Simulation summary

We ran DFT-r2SCAN on the Sc-Ti-Mn-Ni compound Sc4TiMn2Ni (R-3m) and found that its formation energy is -0.17 eV per atom. We ran HSE06 with independent particles on Zn2V2O7 (P-1) (wavelength: 589) and found that its absorption coefficient at 589 nm on HSE06's bands is 0 per μm, its electronic permittivity by independent particles on HSE06's bands is 4.33 and its Abbe number on HSE06's bands is 23.9. When indium gallium selenide (InGaSe2) (R3m) is calculated with DFT-HSE06, the calculated band gap is 1.27 eV. We ran r2SCAN+rVV10 on zinc cobalt telluride (Zn3CoTe5) (P63/mmc) (remark: the magnetic order is undecided) and found that its net magnetic moment is 0.16 μB per atom. We ran DFT-HSE06 on the Cs-Sc-In-Sn compound Cs2ScInSn3 (Pnma) and found that its calculated band gap is 1.24 eV. We ran DFT-PBEsol on the (110) surface of tantalum tungsten carbide (Ta2WC2) (I4/mmm) and found that its surface energy is 2.04 J/m². We ran DFT-r2SCAN on MoPdAg2 (P4/nmm) and found that its calculated band gap is 0.00 eV. When yttrium molybdenum oxide (YMoO3) (Pnma) is calculated with spin-polarised G0W0@HSE06, the margin from the conduction edge up to the lowest empty d level by G0W0 from HSE06 is 0.00 eV.